First-principles data

Task: estimate the optB86b-vdW result for the (0001) surface plane of rhombohedral ZrFe6Ge4 (#166) (film thickness 19.7 Å) (remark: not the ground state).
Answer: calculated band-gap energy 0.00 eV

Q: What does HSE06@PBE give for the (11-20) surface plane of hexagonal LiBC (#194) (film thickness 4.1 Å)?
A: The calculated band-gap energy is 0.91 eV.

Q: What does N12 give for orthorhombic CoCrGe (#63)?
A: The calculated band-gap energy is 0.00 eV.

Q: What does HSE12s give for the (100) surface plane of tetragonal SnPdAu2 (#119) (film thickness 6.1 Å)?
A: The calculated band-gap energy is 0.00 eV.

Task: estimate the HSE03 result for orthorhombic Zn3HgCdSe5 (#44).
Answer: calculated band-gap energy 1.35 eV

Q: What does DFT (PBEsol) give for the (11-20) surface plane of rhombohedral AuSr2N (#166) (film thickness 5.7 Å)?
A: The calculated band-gap energy is 0.00 eV.

Task: estimate the r2SCAN+rVV10 result for the (100) surface plane of tetragonal CuNiLaSi2 (#129) (film thickness 6.1 Å).
Answer: calculated band-gap energy 0.00 eV

Task: estimate the PBEsol+DMFT result for the (11-20) surface plane of rhombohedral AlCoTi2 (#160) (film thickness 5.7 Å).
Answer: calculated band-gap energy 0.00 eV

Task: estimate the MVS result for monoclinic MoTaS3Se (#8).
Answer: calculated band-gap energy 0.00 eV

Q: What does HSE06 hybrid DFT give for the (100) surface of Pt2Al (Pnma) (8.1 Å film)?
A: The calculated band-gap energy is 0.00 eV.

Task: estimate the evGW@r2SCAN result for Cd2Si2PAs3 (C2).
Answer: calculated band-gap energy 1.79 eV

Q: What does HSE06 hybrid DFT give for monoclinic In3P2Sb (#8)?
A: The calculated band-gap energy is 0.45 eV.

As measured, bulk CaF2 (Fm-3m) has a band gap of 11.6 eV.
Task: estimate the HSE06 hybrid DFT result for the (311) surface plane of cubic CaF2 (#225) (film thickness 6.5 Å).
Answer: calculated band-gap energy 8.09 eV

Task: estimate the HSE06 hybrid DFT result for the (010) surface of TiAg2Cu3Al4 (Cm) (6.2 Å film).
Answer: calculated band-gap energy 0.00 eV

Task: estimate the vdW-DF-cx result for orthorhombic WTi3 (#63).
Answer: calculated band-gap energy 0.00 eV

Task: estimate the GAM result for the (100) surface plane of tetragonal BiCdBaF (#129) (film thickness 6.9 Å) (remark: doubtful: the gap is so narrow that the bands may be crossed or inverted).
Answer: calculated band-gap energy 0.06 eV

Task: estimate the HSEsol result for the (100) surface plane of orthorhombic Cu3VO6 (#36) (film thickness 7.9 Å).
Answer: calculated band-gap energy 2.06 eV

Task: estimate the r2SCAN+D3(BJ)-ATM+SOC result for the (11-20) surface plane of hexagonal ZnIrLa (#187) (film thickness 8.6 Å).
Answer: calculated band-gap energy 0.00 eV

Task: estimate the HISS result for tetragonal Al2CS (#122).
Answer: calculated band-gap energy 2.98 eV

Task: estimate the DFT (PBEsol) result for the (001) surface plane of monoclinic Sn2Pb5Se7 (#12) (film thickness 9.5 Å).
Answer: calculated band-gap energy 0.45 eV

Q: What does GW (G₀W₀@r2SCAN) give for orthorhombic SrBaSi (#62)?
A: The calculated band-gap energy is 0.37 eV.

Q: What does HSE12s give for the (111) surface plane of cubic Ir6Sc2B (#225) (film thickness 9.2 Å)?
A: The calculated band-gap energy is 0.00 eV.

Q: What does HSE06 hybrid DFT give for inverse Heusler GaNiFe2?
A: The calculated band-gap energy is 0.00 eV.

Task: estimate the r2SCAN meta-GGA result for a (10-10) surface slab of Ti2Ge (t ≈ 12 Å, outermost Ti atoms replaced with Ni).
Answer: calculated band-gap energy 0.00 eV